formula  space group  case  theory  remark  substitution energy [eV]
CdInSbSe  R3m  gallium substitutional on cadmium, 1 in 7  HSE06 hybrid DFT  doubtful: it includes the strain energy of another functional's geometry  1.21
Nb<sub>13</sub>Pd<sub>3</sub>  Amm2  hafnium substitutional on niobium (site 5 of 7), 1 in 26  WC  doubtful: it includes the strain energy of another functional's geometry  -0.08
Ta<sub>2</sub>V<sub>2</sub>C<sub>3</sub>  P-1  hafnium substitutional on tantalum, 1 in 10  r2SCAN+SOC  doubtful: it includes the strain energy of another functional's geometry  -0.57
InGa4BP6  P1  Cd substituting for Ga (site 1 of 4), 1 in 8  HSE06 hybrid DFT  doubtful: it includes the strain energy of another functional's geometry  1.61
Y<sub>2</sub>Ni<sub>3</sub>ZnGe<sub>4</sub>  P-4m2  indium substitutional on zinc, 1 in 4  DFT-LDA  doubtful: it includes the strain energy of another functional's geometry  0.68
Ag<sub>2</sub>GaBO<sub>4</sub>  I-4  zinc substitutional on gallium, 1 in 5  r2SCAN+D3(BJ)-ATM  -  2.31
Y6PdCu5  Cmmm  Pt substituting for Cu (site 2 of 3), 1 in 15  PET-OMat-S (machine-learned potential)  -  -1.99
full-Heusler MnCo<sub>2</sub>Ge  -  aluminum substitutional on manganese, 1 in 8  r2SCAN meta-GGA  -  0.09